{"compound": "Ti3Ni4P4", "space_group": "Pm", "method": "r2SCAN", "average volume of titanium atoms by Bader partitioning [Å³]": 9.4, "average volume of nickel atoms by Bader partitioning [Å³]": 11.6, "average volume of phosphorus atoms by Bader partitioning [Å³]": 17.4}
{"compound": "CaMg2Sb2", "space_group": "P-3m1", "method": "r2SCAN+rVV10", "average volume of calcium atoms by Bader partitioning [Å³]": 15.3, "average volume of magnesium atoms by Bader partitioning [Å³]": 7.5, "average volume of antimony atoms by Bader partitioning [Å³]": 55.2}
{"compound": "CuAu-type MgIn", "method": "r2SCAN", "average volume of magnesium atoms by Bader partitioning [Å³]": 8.2, "average volume of indium atoms by Bader partitioning [Å³]": 37.1}
{"compound": "Ge3Se2I2", "space_group": "C2/m", "method": "r2SCAN+rVV10", "average volume of germanium atoms by Bader partitioning [Å³]": 19.1, "average volume of selenium atoms by Bader partitioning [Å³]": 29.4, "average volume of iodine atoms by Bader partitioning [Å³]": 42.1}
{"compound": "Zr2Ru3In", "space_group": "P4/mmm", "method": "r2SCAN", "average volume of zirconium atoms by Bader partitioning [Å³]": 12.7, "average volume of ruthenium atoms by Bader partitioning [Å³]": 20.2, "average volume of indium atoms by Bader partitioning [Å³]": 15.9}
{"compound": "BaIn2Te4", "space_group": "I4/m", "method": "r2SCAN+rVV10", "average volume of barium atoms by Bader partitioning [Å³]": 33.3, "average volume of indium atoms by Bader partitioning [Å³]": 22.3, "average volume of tellurium atoms by Bader partitioning [Å³]": 46.4}
{"compound": "Li3Al2RhO6", "space_group": "C2/m", "method": "r2SCAN", "average volume of lithium atoms by Bader partitioning [Å³]": 2.9, "average volume of aluminum atoms by Bader partitioning [Å³]": 3.1, "average volume of rhodium atoms by Bader partitioning [Å³]": 11.6, "average volume of oxygen atoms by Bader partitioning [Å³]": 12.5}
{"compound": "HfTaCAs", "space_group": "P-6m2", "method": "r2SCAN", "average volume of hafnium atoms by Bader partitioning [Å³]": 12.2, "average volume of tantalum atoms by Bader partitioning [Å³]": 12.9, "average volume of carbon atoms by Bader partitioning [Å³]": 13.2, "average volume of arsenic atoms by Bader partitioning [Å³]": 21.2}
{"compound": "Ca6Ga2Sn", "space_group": "Immm", "method": "r2SCAN", "average volume of calcium atoms by Bader partitioning [Å³]": 19.0, "average volume of gallium atoms by Bader partitioning [Å³]": 50.2, "average volume of tin atoms by Bader partitioning [Å³]": 64.4}
{"compound": "Zr4RuIr3", "space_group": "I4/mmm", "method": "r2SCAN", "average volume of zirconium atoms by Bader partitioning [Å³]": 12.7, "average volume of ruthenium atoms by Bader partitioning [Å³]": 20.2, "average volume of iridium atoms by Bader partitioning [Å³]": 23.8}
{"compound": "KMgAs", "space_group": "P4/nmm", "method": "r2SCAN+rVV10", "average volume of potassium atoms by Bader partitioning [Å³]": 23.2, "average volume of magnesium atoms by Bader partitioning [Å³]": 6.9, "average volume of arsenic atoms by Bader partitioning [Å³]": 48.9}
{"compound": "Ag3ScF6", "space_group": "P6_322", "method": "r2SCAN", "average volume of silver atoms by Bader partitioning [Å³]": 19.2, "average volume of scandium atoms by Bader partitioning [Å³]": 8.2, "average volume of fluorine atoms by Bader partitioning [Å³]": 14.4}